First-principles data

Formula & Symmetry & Case & Theory & Remark & Computed widest gap near the Fermi level [eV] \\
\hline
GeSi$_2$C$_3$ & Cm, monoclinic & antimony substituting for silicon (3-fold site), 1 in 12 & GFN1-xTB (tight binding) & doubtful & 0.558 \\